| Formula | Symmetry | Case | Method | Remark | Result |
|---|---|---|---|---|---|
| diamond (carbon) | - | Ag substitutional (AgC), μ_tot(q = -1) = 2 μB, μ_tot(q = -2) = 1 μB | HISS | the spin is unsure | generalized coordinate change ΔQ, charge states -1/-2 0.85 amu^½ Å; peak atomic displacement for the -1/-2 charge-state pair 0.07 angstrom |
| baddeleyite (zirconium(IV) oxide) | - | As dopant on an O site (AsO), 3-fold Zr-coordinated O site, mean distance 2.09 Å, total magnetic moment 1 μB for q = +2 and 0 μB for q = +1 | DD-r2SCAN | it has rearranged away from the named sites; one charge is never the lowest (negative U) | generalized coordinate change ΔQ, charge states +2/+1 4.28 amu^½ Å; peak atomic displacement for the +2/+1 charge-state pair 0.36 angstrom |
| beta-Ga2O3 | C2/m | N on O's site next to a vacancy of O, on the O site with 4 Ga neighbours at a mean 2.01 Å and the O site with 4 Ga neighbours at a mean 2.01 Å, net spin 1 μB at charge +2 and 0 μB at charge +1, in a metastable form at charge +2 | hybrid DFT (HSE06) | - | generalized coordinate change ΔQ, charge states +2/+1 3.16 amu^½ Å; peak atomic displacement for the +2/+1 charge-state pair 0.29 angstrom |
| 3C-carborundum | - | Mn dopant on a Si site (MnSi), μ_tot(q = -1) = 4 μB, μ_tot(q = -2) = 5 μB | DFT (r2SCAN) | one charge would lose its carrier to a band | generalized coordinate change ΔQ, charge states -1/-2 0.71 amu^½ Å; peak atomic displacement for the -1/-2 charge-state pair 0.06 angstrom |